Calculated properties

reaction Rh(C2H4)(acac)* → Rh(acac)* + C2H4* on Rh(211), acac: acetylacetonate by rev-vdW-DF2 => length of the breaking Rh-C bond in the transition state 2.43 Å, magnitude of the TS imaginary frequency with the slab atoms held fixed 67 1/cm, Bader charge on the adsorbate in the transition state (net) -0.34 e, change in forward activation energy on including zero-point energy -0.07 eV